- amorphous InGaZnO4 (cooled at 270 K/ps), In atom (neighbours O at 2.10, 2.13, 2.14, 2.15 and 2.17 Å; nearest metal In at 3.19 Å), defect-free, quenched sample 1: HSE06 ΔSCF on r2SCAN geometries (remark: not checked against measurements; a learned potential made the glass) core-level In 3d binding-energy shift (relative to its element's mean in the defect-free film) -0.01 eV